Compound	Space group	Theory	Remark	Formation enthalpy [eV per atom]
hexagonal CaAg₂Ga₃	P6/mmm, hexagonal	r²SCAN+SOC	-	-0.3
trigonal LiCaYF₆	P3, trigonal	r²SCAN	-	-4.1
tetragonal Ta₃Si₄	I4/mmm, tetragonal	r²SCAN+rVV10+SOC	-	-0.4
Sr2AgZn	P4/mmm	r²SCAN	-	-0.2
tetragonal Sr₄MgTe₅	I4/mmm, tetragonal	AM05	doubtful: it includes the strain energy of another functional's geometry	-1.5
orthorhombic Mn₃HgS₃Te	Pmm2, orthorhombic	r²SCAN	not the ground state	-0.8
Rh2CuGa	Fm-3m	PET-OMAD-S (machine-learned potential)	-	-0.4
hexagonal SiGe	P6₃/mmc, hexagonal	PBEsol	-	0.3
Cd4S2SeTe	I-42m	HSE06	-	-0.7
rhombohedral Hg₂Zn₃Se₅	R3m, rhombohedral	PBEsol	-	-0.5
KNa2Sc3Se6	Cm	PBEsol	-	-1.6
triclinic PdPtS₄Cl₄	P1̄, triclinic	HSE06+D3(BJ)	-	-0.5
tetragonal RhCd₂	P4/mmm, tetragonal	HSE06	-	-0.3
AgCdSeF	P4/nmm	N12	-	-0.9
monoclinic La₄In₄SeS	C2/m, monoclinic	SG4	-	-1.1
A15 V₃Au	-	r²SCAN	-	-0.1